DFT results

| crystal | space group | method | remark | result |
|---|---|---|---|---|
| monoclinic Pd6ZnAs2 | C2/m | r2SCAN meta-GGA | - | Zn-site Vzz 1.67 ×10²¹ V/m²; asymmetry parameter η of the Zn EFG tensor 0.62; size of the Zn NMR quadrupolar coupling CQ 4.92 MHz; maximum zinc nuclear quadrupole resonance (NQR) frequency 1.39 MHz; As-site Vzz 2.50 ×10²¹ V/m²; asymmetry parameter η of the As EFG tensor 0.36 |
| orthorhombic RbK5O2Cl2 | Amm2 | r2SCAN+rVV10 | - | calculated energy gap 1.41 eV |
| ZrCoAl5 | P4/mmm | r2SCAN meta-GGA | metallic, and in good metals electrons carry most of the heat | electronic heat conductivity λe at 300 K by the Wiedemann–Franz–Lorenz law 77 W/mK; Pugh's ratio B/G 1.38; P-wave velocity VP 7.49 km/s; transverse sound velocity 4.54 km/s; Debye sound velocity vD 5.02 km/s; Debye temperature (ΘD) 594 K; κ_min 1.5 W/mK |
| monoclinic FeTe2O5Br | P21/c | HSE06 hybrid DFT | - | calculated energy gap 2.91 eV |
| tetragonal ScCuAs2 | I4/mmm | r2SCAN meta-GGA | - | unscreened Drude plasma energy 5.26 eV; lowest of the three principal unscreened plasma energies 1.49 eV; energy of the lowest-lying plasmon 17.62 eV; opaque-surface solar absorptance α_sol 42 %; T_lum (film thickness 10 nm) 22 %; energy width ΔE of the hyperbolic window 0.53 eV |
| CsCe2US8 | P-1 | r2SCAN+rVV10 | - | ΔEf -1.62 eV/atom |
| orthorhombic CaAg2Ga | Pnma | r2SCAN meta-GGA | - | ρ × λ (worst axis) 50.3 ×10⁻¹⁶ Ω m² |
| monoclinic Hf4PS5 | C2/m | r2SCAN meta-GGA | - | volume-normalised absorption cross-section of a small spherical particle in water over 400–700 nm 18 μm²/μm³; volume-normalised absorption cross-section of a small spherical particle in water over 700–1350 nm 8.6 μm²/μm³ |
| tetragonal Y2PdPt3Ge4 | P-4m2 | r2SCAN meta-GGA | - | volume-normalised absorption cross-section of a small spherical particle in water over 400–700 nm 22 μm²/μm³; volume-normalised absorption cross-section of a small spherical particle in water over 700–1350 nm 6.5 μm²/μm³ |
| VRh3 | Pm-3m | r2SCAN meta-GGA | - | reflectance at 450 nm 76 %; reflectance at 550 nm 79 %; reflectance at 633 nm 74 %; reflectance at 650 nm 72 % |
| triclinic AgPuH2Br8 | P-1 | r2SCAN+rVV10 | - | ΔEf -0.81 eV/atom |
| orthorhombic Ba6SbSe4 | Cmcm | r2SCAN+rVV10 | - | barium 5p occupation number per atom 6.0; EF-referenced center of mass of the occupied Ba 5p partial DOS -14.37 eV; antimony 5s occupation number per atom 1.8; EF-referenced center of mass of the occupied Sb 5s partial DOS -8.54 eV; antimony 5p occupation number per atom 4.9; EF-referenced center of mass of the occupied Sb 5p partial DOS -1.74 eV |